PBE0@PBE run on SiO2 in P21, (100) surface, 4.4 Å film finished: electron affinity = 2.14 eV; vs expt.: SiO2 (amorphous): electron affinity 0.9 eV (298 K)
DFT (LDA) run on (112̄0) SnGe₄SeTe₄ surface in R3m, No. 160, 8.4 Å thin film finished: electron affinity = 4.25 eV
HSE06@PBE run on (112̄0) InGaAlP₃ surface in P3m1, No. 156, 5.9 Å thin film finished: electron affinity = 4.71 eV
DFT-PBE run on (100) Pb₄SnSe₅ surface in I4/mmm, No. 139, 8.5 Å thin film finished: electron affinity = 3.53 eV
PBE+D3(BJ) run on In₂SeS in P3m1, No. 156, 2D form, 1L (remark: doubtful) finished: electron affinity = 4.56 eV
DFT-PBE run on (112̄0) HfSiC₂ surface in R3m, No. 160, 9.9 Å thin film finished: electron affinity = 2.95 eV
optB88-vdW run on (112̄0) Al₃PAs₂ surface in P3m1, No. 156, 8.0 Å thin film finished: electron affinity = 4.37 eV
DFT-r2SCAN run on (110) zincblende zinc oxide surface, 8.0 Å thin film finished: electron affinity = 4.46 eV; vs expt.: ZnO (P63mc): electron affinity 4.35 eV (approximate)
DFT (LDA) run on hafnon (hafnium silicate), (110) surface, 7.0 Å thin film finished: electron affinity = 4.10 eV
r2SCAN+rVV10 run on MgSn₅O₆ in Cm, No. 8, 2D form, 1L (remark: doubtful) finished: electron affinity = 2.68 eV
HSEsol run on (100) tetragonal hafnium oxide surface, 9.0 Å thin film finished: electron affinity = 1.62 eV; vs expt.: HfO2 (phase not stated): electron affinity 2.5 eV
r2SCAN+D3(BJ) run on (010) In₂GaAsP₂ surface in Cc, No. 9, 6.2 Å thin film finished: electron affinity = 4.68 eV
DFT-PBEsol run on (0001) 4H-germanium surface, H-capped slab of thickness 19.7 Å finished: electron affinity = 4.14 eV
DFT-r2SCAN run on SnGeSb₄Te₈ in P2/m, No. 10, 2D form, 1L finished: electron affinity = 4.14 eV
HSE06@PBE run on 4H-gallium selenide, 2D form, 2-layer-thick film finished: electron affinity = 3.63 eV; vs expt.: GaSe (phase not stated): electron affinity 3.35 eV
WC run on GaAlNP in R3m, (11-20) surface, 3.5 Å film finished: electron affinity = 3.49 eV